[binary-encounter-Bethe (BEB) theory on G0W0 levels//ωB97X-D3(BJ)] gaseous MoHCl3, name: trichlorohydridomolybdenum (remark: not checked against measurements): Maxwellian electron-impact ionization rate coefficient at T_e = 2 eV = 3.3e-16 m³/s, Maxwellian electron-impact ionization rate coefficient at T_e = 3 eV = 3e-15 m³/s, Maxwellian electron-impact ionization rate coefficient at T_e = 5 eV = 2.1e-14 m³/s, Maxwellian electron-impact ionization rate coefficient at T_e = 10 eV = 1.1e-13 m³/s
[r2SCAN] non-crystalline In-Zn oxide of metal composition In:Zn = 1:3, In atom (bonded to 5 O; to 6 O without the defect; 2.17 Å from the defect) at an O vacancy holding one H (charge -1; as H on metal; the missing O was bonded to 1 In and 3 Zn; nearest metals Zn at 1.5 Å, Zn at 1.9 Å, In at 2.2 Å, Zn at 2.7 Å and Zn at 2.9 Å) (remark: not checked against measurements; a learned potential made the glass; it may ionize in a larger cell; metals trap two of the electrons, and in HSE06 such forms are almost never as stable as charge +1; without the cell's charged background, about 0.2 eV higher per unit of positive charge; with the core hole its sign may differ): initial-state In 1s core-level binding energy shift relative to the In average in the defect-free film = -0.01 eV, initial-state In 1s core-level binding energy shift relative to the same atom in the defect-free structure = 0.36 eV
[optB86b-vdW on r²SCAN geometries] RuSi (ruthenium silicide) in Pm-3m, Ca dissolved, rich limits set by the pure elements or spontaneous vacancies, ignoring other compounds (remark: the same calculation in r2SCAN missed its lab check; may not be converged with the cell's size; this route is in doubt): equilibrium E_a for Ru-vacancy-assisted diffusion from the ground-state site, Ru-rich = 6.91 eV, Q (V_Si mechanism, equilibrium, Ru-rich, from the most stable site) = 2.47 eV, Q (V_Ru mechanism, equilibrium, Si-rich, from the most stable site) = 5.10 eV, equilibrium E_a for Si-vacancy-assisted diffusion from the ground-state site, Si-rich = 3.07 eV
[r²SCAN with half a core hole] amorphous phase of In-Ga-Zn-O with 3:2:1 cation stoichiometry, O atom (neighbours Ga at 1.91 Å (which has 5 O), In at 2.06 Å (6 O), In at 2.18 Å (6 O), In at 2.32 Å (6 O); 2.36 Å from the defect) at an O vacancy (charge +2; the missing O was bonded to 3 In and 1 Zn; nearest metals In at 2.3 Å, In at 2.3 Å, Zn at 2.5 Å, In at 2.5 Å and Ga at 3.4 Å) (remark: such values missed their lab check; a learned potential made the glass; includes a lasting rearrangement of the glass): O K-edge absorption onset shift relative to the same atom without the defect = 0.00 eV, O K-edge XAS centroid shift vs. the same atom in the defect-free structure = -0.23 eV
[r2SCAN] diamond cubic Si in Fd-3m, Au on Si's site next to interstitial Mn, in its lowest form at each charge: (1+/0) thermodynamic transition level above the valence band edge = 0.32 eV, rate of change with pressure of E_T − E_V for the (+1/0) level = 2 meV/GPa, pressure coefficient of the (+1/0) transition level relative to the conduction band, as depth below the CBM = -19 meV/GPa
[r2SCAN] amorphous In-Ga oxide (In:Ga = 2:1), Ga atom (neighbours O at 1.89, 1.89, 1.94, 2.04 and 2.04 Å; nearest metal Ga at 3.08 Å; 3.77 Å from the defect) at interstitial H (charge +1; as a hydroxyl; nearest metals In at 2.6 Å, In at 2.8 Å, In at 2.8 Å, Ga at 3.3 Å and In at 3.6 Å) (remark: such values missed their lab check; a learned potential made the glass): ⁷¹Ga QCC (C_Q) = 20.3 MHz, asymmetry η_Q of the quadrupole coupling tensor = 0.66
[PBEsol on HSE06 geometries] 4H-CSi, Mg_{Si}-Mg_{Si}, 4H polytype, charge +1, spin 5/2, on the hexagonal site of Si and the quasi-cubic site of Si, about Cs symmetry, nucleus: C with 3 Si at 1.86 Å and 1 Mg at 2.13 Å, 3.48 Å from the atom with the most spin, mean of 2 alike (remark: not a gapped ground state in this method): isotropic HFCC for ¹³C = 5.16 MHz, axial component b of the carbon-13 hyperfine tensor (A∥ = a + 2b) = 6.89 MHz, N↑ − N↓ in the atom's Voronoi cell = 0.383 electrons
[DD-PBE0 on HSE06 geometries] alpha-Al2O3, Zn_{Al}-V_{O}, charge 0, spin 1/2, about C1 symmetry: total spin-up minus spin-down population of the Al atoms = 0.40 electrons, total spin-up minus spin-down population of the O atoms = 0.33 electrons, total spin-up minus spin-down population of the Zn atoms = 0.27 electrons
[r2SCAN] Mo3Si (molybdenum silicide) in Pm-3n, Co_{Mo} center: Co Bader charge = -0.04 e, atomic magnetic moment of cobalt = 1.56 μB, relaxation volume = -3.4 Å³, nearest Co–Mo separation = 2.42 Å, nearest Co–Si separation = 2.68 Å
[r²SCAN+rVV10 with HSE06 band edges] ordered GeSe0.25S0.75 in P-1, Bi_{S} center, an ordered alloy, on the 2i site with 3 Ge neighbours at a mean 2.43 Å (remark: such peaks were too low in GaN; this method missed its lab check on levels): luminescence band maximum for radiative capture of an electron by the defect with charge 0 = 0.88 eV
[r²SCAN ΔSCF on r²SCAN+rVV10 geometries] W(110) surface with a 1/2 ML (2×1) oxygen overlayer in threefold sites, Cl atom (in Cl3Hf; bonded to Hf) of the adsorbed product of the step HfCl4 → HfCl3* + Cl*, coverage 0.88 per nm² (remark: not checked against measurements; the product may have lower forms): Cl 2p3/2 binding energy shift relative to Cl bonded to Hf in gas-phase HfCl4 (work function of the adsorbate-free surface added) = -1.97 eV, Cl 2p3/2 BE shift, initial-state part (adsorbate-free surface WF added, reference: Cl bonded to Hf in gas-phase HfCl4) = -0.24 eV, electronic relaxation part of the work-function-corrected chlorine 2p3/2 XPS shift vs. Cl attached to Hf in HfCl4 vapour (Φ of the adsorbate-free surface added) = -1.73 eV
[HSE06-D3(BJ) on r²SCAN+rVV10 geometries] SnSSe(S-Sn-Se)/ZrSe2 in AbC CbA stacking, SnSSe on top and its atoms listed from the bottom, sites lettered from the bottom, anions in capitals, strained to a common lattice (remark: not checked against measurements): potential step ΔV (upper minus lower vacuum) = 388.5 mV
[PBEsol on rescaled r²SCAN geometries] IrSi (iridium silicide) in Pnma, V_Ir–Ar complex (remark: not checked against measurements; the small cell strains the interstitial, raising its energy): log10 of the vacancy concentration per host atom required to trap 50% of the Ar at 100 °C = -33.6, log10 of the vacancy concentration per host atom required to trap 50% of the Ar at 400 °C = -18.7, log10 of the vacancy concentration per host atom required to trap 50% of the Ar at 800 °C = -11.8
[PBEsol on HSE06 geometries] bixbyite O3Y2, Fe_{Y} center, charge 0, spin 5/2, on the Y site with 6 O at a mean 2.28 Å, about S6 symmetry, nucleus: Fe with 6 O at 2.12 to 2.13 Å, part of the defect and with the most spin: N↑ − N↓ in the atom's Voronoi cell = 4.077 electrons
[rev-vdW-DF2] Cl adsorbed on the Si-terminated (112) surface of tetragonal WSi2 with 9.6 preadsorbed F atoms per nm², 1.24 nm² cell (remark: this method missed its lab check on clean surfaces; the surface itself rearranges; the layer rearranges into a higher form than its reference, and a lower one may exist; may include a further rebuilding of the surface): adsorption energy, with more negative values meaning stronger binding = -3.36 eV, adsorption energy relative to that on the clean surface (positive = destabilized) = 0.45 eV
[r²SCAN+rVV10] polar orthorhombic (Pca21) Hf0.5Zr0.5O2 with Al on 6.25% of the cation sites and compensating vacancies on 1.56% of the O sites, (001) film at +1% biaxial strain, one quasi-random Hf15Zr15Al2O63 cell, uniform polarization reversal through the tetragonal structure (remark: the tetragonal structure is distorted): saddle-point volume per cation site = 33.83 Å³, calculated bandgap (at the transition state) = 4.00 eV
[r²SCAN+rVV10 on rescaled rev-vdW-DF2 geometries] layer of atomic N on the Si-terminated hexagonal MoSi2(10-11) surface, 5.6 N atoms/nm² (remark: the same calculation in rev-vdW-DF2 missed its lab check on pure metals; the layer reconstructs the surface, and other reconstructions may be lower; metastable, as a structure with another adatom moved lies lower): per-N average adsorption energy relative to gaseous NH3 minus 3/2 gaseous H2, negative if exothermic = 0.14 eV
[PBEsol ΔSCF on HSE06 geometries] ZrO2/SiO2/Si(001), Si atom (bonded to 3 Si at 2.39 to 2.44 Å; 0.0 Å from the defect's centre; 0.2 Å into the Si from the Si/SiO2 interface at the channel's upper face) at a Si dangling bond (backed by three Si) (charge -1; 0.2 Å into the Si from the Si/SiO2 interface at the channel's upper face) in a stack (remark: atoms' shifts narrowly missed their lab check; one small model of the interface; the frozen core made Si's shifts 12% too large in test molecules): ΔBE (Si 2p, same atom, with defect minus without) = -1.23 eV, contribution of initial-state effects to the silicon 2p XPS shift compared with the same atom without the defect = -0.98 eV, screening part of the defect-induced Si 2p core-level shift (same atom, with vs. without the defect) = -0.25 eV
[r2SCAN] 4H-SiC:Ti (P63mc, 1.56% of Si sites, [Ti] = 7.6×10²⁰ cm⁻³), periodic array of neutral dopants, site beside 4 C (quasi-cubic), at the undoped r2SCAN lattice, site symmetry 3m, no spin-orbit coupling (remark: not checked against measurements; another form is close in energy, and other methods may prefer it): host-band free-carrier density normalised to the dopant density = 0.00
[r2SCAN] amorphous In-Ga-Zn oxide (In:Ga:Zn = 3:1:2), O atom (bonded to 2 In, 1 Ga and 1 Zn; 3.84 Å from the defect) at an O vacancy holding one H (charge -1; as H on metal; the missing O was bonded to 1 In and 3 Zn; nearest metals Zn at 1.7 Å, Zn at 1.9 Å, In at 2.0 Å, Zn at 2.1 Å and Zn at 3.3 Å) (remark: not checked against measurements; a learned potential made the glass; it may ionize in a larger cell; metals trap two of the electrons, and in HSE06 such forms are almost never as stable as charge +1; without the cell's charged background, about 0.2 eV higher per unit of positive charge; with the core hole its sign may differ): initial-state O 1s core-level binding energy shift relative to the O average in the defect-free film = 0.04 eV, initial-state O 1s core-level binding energy shift relative to the same atom in the defect-free structure = -0.02 eV
[HSE06 on r²SCAN geometries] amorphous InGaZnO4 of low density (5.24 g/cm³), Ga atom (bonded to 4 O; 3.93 Å from the defect) at an O vacancy with one H 2.6 Å away (charge -1; as H on metal; the missing O was bonded to 2 In and 2 Zn; the metals nearest to the vacant site are In at 1.6 Å, In at 2.0 Å, Zn at 2.2 Å, Zn at 2.3 Å and Ga at 3.4 Å) (remark: such values missed their lab check; a learned potential made the glass; metals trap two of the electrons, and in HSE06 such forms are almost never as stable as charge +1): ⁷¹Ga QCC (C_Q) = 12.9 MHz
[PBEsol] Al3Ti intermetallic in I4/mmm, random substitution of aluminum by titanium, D022 structure, 12.0 per 100 lattice sites, or 16% of the Al sites, begun with parallel moments (remark: from only two cells; relaxed without spin): D_calc = 3.64 g/cm3, ΔV/V_0 vs. the defect-free crystal with equal site count (uncertainty ≥ 0.5 percentage points) = 1.6 %
[ωB97X-D3(BJ)] gaseous MnCp(CO)2(N2)⁺, doublet, cation of: dicarbonyl(cyclopentadienyl)(dinitrogen)manganese: θ_max(C–Mn–N) = 96 degrees, Cp(centroid)–Mn–N = 126 degrees
[r²SCAN on HSE06 geometries] alpha-quartz O2Si, Mg_{Si}-Cu_{i}, charge +2, spin 3/2, about C1 symmetry, nucleus: Mg with 4 O at 1.91 to 1.95 Å, part of the defect, 1.95 Å from the atom with the most spin (remark: the sign means little, as η is near 1): ²⁵Mg quadrupolar coupling constant C_Q = -7.09 MHz